Crystal	Space group	System	Theory	Remark	Result
CdGeBi2	No. 122	using the CdPbBi2 cell parameters	PBEsol	-	near-Fermi-level density of states (DOS, window half-width ≈ 0.2 eV) 0.200 states/eV per atom
Zn2CdS2Se	No. 21	-	HSE06	without LO-TO splitting	highest Γ-point phonon frequency 318 cm^-1
BaGeF4	No. 123	-	HSE06	-	calculated minimum direct band gap 5.965 eV; harmonic mean of the directional hole effective masses 2.111 m0
ordered In0.5Al0.5P0.5As0.5	No. 160	biaxial ε∥ = +0.5%, (0001) plane	HSE06	-	calculated Eg 2.03 eV
Ca2SbI	R-3m	-	r2SCAN	without LO-TO splitting	highest Γ-point phonon frequency 207 cm^-1
Cu2Al2S3Te	C2	+2.25% biaxial strain in the (100) plane	LDA	-	calculated Eg 1.21 eV
CaPdSn	P4/nmm	-	PBEsol	-	ΔEf -0.75 eV per atom
At2Cl	No. 5	-	LDA	-	Hill-averaged shear modulus GH 5.85 GPa; E_VRH 15.57 GPa; Poisson's ratio (Voigt–Reuss–Hill average) 0.331
Y2CSe	No. 166	-	rev-vdW-DF2	-	cell volume per atom 19.9 A^3/atom
Ba3GeO5	No. 215	-	PBEsol+D3	doubtful	harmonic mean of the directional hole effective masses 0.949 m0
Ga3RhBa	No. 107	-	PBEsol+DMFT	-	highest long-lived on-site d-electron moment in the paramagnetic (PM) phase 0.047 μB; highest instantaneous on-site magnetic moment of the d electrons 1.125 μB; mass enhancement factor 1.034
ordered Ga1.75Al0.25NP	No. 156	-	PBEsol	-	single-crystal elastic constant C44 53.11 GPa; Poisson's ratio (Voigt–Reuss–Hill average) 0.280; Vickers hardness predicted by an empirical model 8.888 GPa; vL (polycrystal) 6.402 km/s; shear sound speed (polycrystalline) 3.541 km/s; elastic-constant Debye temperature TD 472.4 K